Computed values

When Pb₄SnS₂Te₃(112̄0) surface [R3̄m] (film thickness 6.6 Å) is calculated with PBEsol, the surface energy σ is 0.49 J m⁻².
We ran r2SCAN on TiPdSi₂(010) surface [Pmc2₁] (film thickness 9.5 Å) and found that its surface energy σ is 1.36 J m⁻².
When MoSi2-type AlAu₂(001) surface [I4/mmm] (film thickness 4.4 Å) is calculated with EAM (force field), the surface energy σ is 1.39 J m⁻².
We ran PBE on the (11-20) surface of InGaAlP3 [P3m1] (7.9 Å film) (remark: doubtful: it includes the strain energy of another functional's geometry) and found that its surface energy σ is 0.68 J m⁻².
When PtCu₂(100) surface [I4/mmm] (film thickness 5.5 Å) is calculated with EAM (force field), the surface energy σ is 2.33 J m⁻².
When BaNa₂S₂(112̄0) surface [P3̄m1] (film thickness 9.1 Å) is calculated with r2SCAN, the surface energy σ is 0.57 J m⁻².
We ran SevenNet-0 (machine-learned potential) on the (001) surface of CsSi [Cmcm] (9.7 Å film) and found that its surface energy σ is 0.32 J m⁻².
When NbC(110) surface [F4̄3m] (film thickness 8.5 Å) is calculated with PET-OMat-S (machine-learned potential), the surface energy σ is 1.81 J m⁻². As measured, NbC (Fm-3m) has a mean surface energy of 2.35 J/m².
We ran PET-OMat-S (machine-learned potential) on ScTlS₂(112̄0) surface [P6₃/mmc] (film thickness 7.5 Å) and found that its surface energy σ is 0.45 J m⁻².
We ran PBEsol on ZrSiC₂(112̄0) surface [P6₃mc] (film thickness 4.9 Å) (remark: doubtful: the cells may differ in a second way, such as a distortion that only some of them made, so their differences needn't come from the stated change) and found that its surface energy σ is 1.62 J m⁻².
When the (110) surface of anatase-type ZrO2 [I41/amd] (5.7 Å film) is calculated with LDA, the surface energy σ is 1.67 J m⁻². Experimentally, ZrO2 (monoclinic, P21/c) has a mean surface energy of 3.4 J/m² (surface enthalpy, anhydrous surface, averaged over facets, calorimetry on nanoparticles).
When tetragonal WSi₂(100) surface (film thickness 6.5 Å) is calculated with PET-OMat-S (machine-learned potential), the surface energy σ is 2.59 J m⁻².
When Al₅PAs₄(112̄0) surface [R3m] (film thickness 6.0 Å) is calculated with PBEsol, the surface energy σ is 0.89 J m⁻².
When LiCu₃(100) surface [I4/mmm] (film thickness 3.6 Å) is calculated with PET-MAD-S 1.6 (machine-learned potential), the surface energy σ is 1.22 J m⁻².
We ran r2SCAN on the (001) surface of FeSi-type OsSi [P213] (7.1 Å film) (remark: doubtful: it includes the strain energy of another functional's geometry) and found that its surface energy σ is 2.76 J m⁻².
We ran SevenNet-0 (machine-learned potential) on AgCuIn₄(100) surface [I422] (film thickness 13.5 Å) and found that its surface energy σ is 0.39 J m⁻².